DFT results

compound, symmetry, case, method, remark, E_form [eV atom⁻¹], measured
half-Heusler DyPtBi, -, -, SevenNet-l3i5 (machine-learned potential), -, -1.04, -
NaAgSe, P4/nmm, 1 + 1 superlattice, rSCAN, doubtful: it includes the strain energy of another functional's geometry, -0.64, -
Mg2ZnCdHg2Te6, Pmn2_1, "superlattice, 2/2 stacking", PET-OMAD-S (machine-learned potential), -, -0.44, -
BaSrHf2O6, Fm-3m, -, DFT-PBE, -, -3.39, -
CuNiMnIn, P4/mmm, "superlattice, 2/2 stacking", DFT-PBEsol, -, 0.00, -
ZrTiS4, P-3m1, -, DFT (LDA), -, -1.63, -
Pd2SiGe, P2_1/c, "superlattice, 2/2 stacking", PET-OMAD-S (machine-learned potential), -, -0.57, -
cubic LAO, -, -, DFT-PBEsol, -, -3.41, "La2Al2O6 (R-3c): formation enthalpy = -3588 kJ/mol, or -3.7185 eV/atom (298 K)"
scandium niobate, Cmmm, -, SevenNet-l3i5+D3(BJ) (machine-learned potential), -, -2.99, -
Co2Ni2CuPd, P3m1, 2 + 2 superlattice, DFT-PBE, -, 0.08, -
AgIn, C2/m, -, DFT-PBE, doubtful: it includes the strain energy of another functional's geometry, 0.05, -
FePt2Cu, P4/mmm, -, RPBE, not the ground state; doubtful: it includes the strain energy of another functional's geometry, -0.19, -
TiCrCoNiSb2, R3m, 2 + 2 superlattice, SevenNet-l3i5 (machine-learned potential), -, -0.33, -
SnGeS3Se, P3m1, "superlattice, 1/1 stacking", r2SCAN+D3(BJ), doubtful: it includes the strain energy of another functional's geometry, -0.36, -
Re6GaIr, P4/nmm, "superlattice, 2/2 stacking", PET-OMat-S (machine-learned potential), -, 0.07, -
MnCoAs, F-43m, -, DFT (r2SCAN), doubtful: it includes the strain energy of another functional's geometry, -0.29, -